DFT results

formula, case, method, result
aqueous species Ga(C2H7O7P2)(H2O)4²⁺, "octahedral, singlet, ligand bound by 2 phosphoryl O, protonated at alcohol O and phosphoryl O ×3; ligand, in any protonation state: 1-hydroxyethane-1,1-diphosphonate", B3LYP-D4/C-PCM with no outer waters, shortest bond length from Ga to the ligand's phosphoryl O 1.933 Å; longest bond length from Ga to the ligand's phosphoryl O 1.966 Å; shortest Ga–Ow bond distance 2.011 angstrom; greatest gallium–oxygen bond length to an aqua ligand 2.018 angstrom
[Ga(HP2O7)(OH)(H2O)3]− in water, "octahedral, singlet, ligand bound by 2 phosphoryl O, protonated at phosphoryl O; ligand, in any protonation state: pyrophosphate", B3LYP-D4/C-PCM with no outer waters, shortest bond length from Ga to the ligand's phosphoryl O 1.953 Å; longest bond length from Ga to the ligand's phosphoryl O 1.978 Å; length of the Ga–O(H) bond 1.907 angstrom; shortest Ga–Ow bond distance 2.051 angstrom; greatest gallium–oxygen bond length to an aqua ligand 2.082 angstrom